At the r2SCAN+rVV10 level, $\mathrm{S_{Se}}$ in orthorhombic Sb$_2$Se$_3$ (on the 4c site with 3 Sb neighbours at a mean 2.76 Å) shows a shortest S–Se bond length, q = +2 of 2.29 Å and an off-center displacement of S (charge state +2) of 0.84 Å.